Calculated properties

According to GGA-PBE, Mg4ZnO5 [No. 166] (biaxial ε_∥ = -3%, (10-10) plane) has a calculated E_gap of 3.5 eV.
According to PET-OMAD-S (machine-learned potential), TiHfCN [P4/mmm] (+1.5% biaxial strain in the (001) plane) has an energy relative to the unstrained structure of 9.221 meV per atom and a half-trace of the in-plane stress tensor (compression negative) of 8.737 GPa.
At the GGA-PBEsol level, GaSbSTe2 [No. 6] (remark: doubtful) shows a density of states within about 0.2 eV of the Fermi energy of 0.129 states/eV per atom.
At the CHGNet 0.3.0 (machine-learned potential) level, CaCu5-type lanthanum pentanickel [No. 191] (biaxial ε_∥ = +1%, (0001) plane) shows an energy relative to the unstrained structure of 1.874 meV per atom and a half-trace of the in-plane stress tensor (compression negative) of 2.088 GPa.
According to GGA-PBE, pyrochlore lanthanum hafnium oxide [No. 227] has a calculated lowest direct band-gap energy E_dir of 4.268 eV.
At the GGA-PBEsol level, AgCuPdSn [No. 160] (pressurized to 3 GPa) shows a density of states within about 0.2 eV of the Fermi energy of 0.325 states/eV per atom.
According to r²SCAN, Fe4PbMn3O12 [No. 71] has a largest local magnetic moment (spin contribution) of 3.970 Bohr magnetons.
According to GGA-PBEsol, Ta3VSe10 [Cm] (+2% biaxial strain in the (001) plane) has a density of states within about 0.4 eV of the Fermi energy of 0.496 states/eV per atom, an energy relative to the unstrained structure of 4.444 meV per atom and a half-trace of the in-plane stress tensor (compression negative) of 1.336 GPa.
According to r²SCAN, W2F5 [No. 123] (remark: doubtful: it includes the strain energy of another functional's geometry) has a ΔH_f of -1.4 eV atom⁻¹.
At the PET-MAD-S 1.6 (machine-learned potential) level, monoclinic hafnium dioxide (biaxial ε_∥ = +1.2%, (001) plane) shows an energy relative to the unstrained structure of 4.295 meV per atom and a half-trace of the in-plane stress tensor (compression negative) of 4.916 GPa.
At the GLLB-SC level, Sr2HfTiO6 [No. 87] (remark: doubtful) shows an average electron effective mass of 0.98 m_0.
At the GGA-PBE level, CaCd2P2 [No. 164] (biaxial ε_∥ = +2%, (0001) plane) shows an average electron effective mass of 0.18 m_0.
At the HSE level, Sn2AsBr [No. 31] (biaxial ε_∥ = +2%, (010) plane) shows a calculated E_gap of 0.8 eV.
At the PET-OMat-S (machine-learned potential) level, HfZr2TiSi4 [Pm] (+2% uniaxial strain along [001]) shows an energy relative to the unstrained structure of 5.319 meV per atom and a uniaxial stress (tension positive) of 4.944 GPa.
At the GGA-PBEsol level, BiGaO3 [Imma] shows a hole effective mass (harmonic mean over directions) of 1.175 m_0 and a ΔE relative to Pm-3m of -120.7 meV per atom.
According to PET-OMat-S (machine-learned potential), NiW2 [No. 225] has a lowest optical-branch frequency at the BZ center (negative for an imaginary mode) of 127.1 cm^-1.
According to SevenNet-l3i5 (machine-learned potential), FeBiBr [No. 31] has a lowest optical-branch frequency at the BZ center (negative for an imaginary mode) of 45.88 cm^-1.
At the r²SCAN level, Ti4S5TeSe2 [No. 8] shows an average volume per atom of 22 Å³ per atom.
At the r2SCAN0 level, a sheet of MnBr2 (+1% biaxial strain in its plane) shows a calculated E_gap of 5.7 eV.
At the mBJ level, AlPb2TaO6 [Pmm2] shows a hole effective mass (harmonic mean over directions) of 0.604 m_0.
According to MACE-MPA-0 (machine-learned potential), Ge5SiN8 [No. 6] (uniaxially strained by +2% along [001]) has an energy relative to the unstrained structure of 2.532 meV per atom and a uniaxial stress (tension positive) of 3.494 GPa.
At the r²SCAN level, Sc2TaBiO8 [I-4] (on the lattice of Sc2TaNbO8) shows a calculated E_gap of 2.1 eV.
At the GGA-PBEsol level, PdAu [No. 221] shows an average volume per atom of 16 Å³ per atom.
At the r2SCAN+D3(BJ) level, Ba2PbO4 (barium orthoplumbate) [No. 55] shows an average electron effective mass of 0.45 m_0.
According to r²SCAN, HfNb4C2N3 [No. 160] (pressurized to 16 GPa) has a density of states within about 0.2 eV of the Fermi energy of 0.298 states/eV per atom.
According to GGA-PBEsol, Y2Sc3N5 [No. 166] (biaxial ε_∥ = -2.25%, (10-10) plane) has an energy relative to the unstrained structure of 18.02 meV per atom and a half-trace of the in-plane stress tensor (compression negative) of -10.52 GPa.
According to GGA-PBEsol, TaNb2PO10 [No. 99] (constrained to the TaNb2VO10 lattice) has a hole effective mass (harmonic mean over directions) of 1.583 m_0.
At the HSE level, HfZr3O8 [No. 71] shows a calculated E_gap of 5.2 eV.
According to GW (G₀W₀@PBE), Ge2STe [No. 8] has a calculated E_gap of 0.4 eV.
At the LDA level, GeReS2Se2 [No. 156] shows a calculated E_gap of 0.0 eV.
At the GGA-PBEsol level, zinc-blende GaP [F-43m] shows a calculated lowest direct band-gap energy E_dir of 1.579 eV. In experiments on it, the smallest direct gap is 2.8 eV (zincblende, 0 K).
At the GGA-PBEsol level, CuPt-ordered InGaAs2 [No. 160] (+4.5% biaxial strain in (0001), no Poisson relaxation) shows a mean nearest-neighbour distance of 2.562 Å, a minimum distance from As to its nearest neighbors of 2.484 Å and a longest As–neighbour distance in the first coordination sphere of 2.677 Å.